At the r²SCAN level, the complex formed by a C-for-As substitution and an O-for-As substitution in zincblende AlAs (charge 0, Cs symmetry, local vibrational mode: the 4th highest of 12 found about its light atoms) (remark: further local modes may be missing) shows a mode frequency (harmonic) of 463 cm^-1 and a harmonic frequency ω with the defect oxygen atom labeled as ¹⁸O instead of ¹⁶O of 444 cm^-1.

At the r²SCAN level, an In atom (bonded to 6 O; 3.65 Å from the defect) at an O vacancy holding one H (charge +1; as H on metal; the missing O was bonded to 1 In, 1 Ga and 1 Zn; nearest metals Ga at 1.7 Å, In at 2.0 Å, Zn at 3.2 Å, Ga at 3.2 Å and In at 3.7 Å) in amorphous indium gallium zinc oxide with an atomic ratio of In:Ga:Zn = 3:2:1 (remark: not checked against measurements; a learned potential made the glass; includes a lasting rearrangement of the glass; without the cell's charged background, about 0.2 eV higher per unit of positive charge; with the core hole its sign may differ) shows an initial-state In 1s core-level binding energy shift relative to the In average in the defect-free film of 0.04 eV and an initial-state In 1s core-level binding energy shift relative to the same atom in the defect-free structure of -0.04 eV.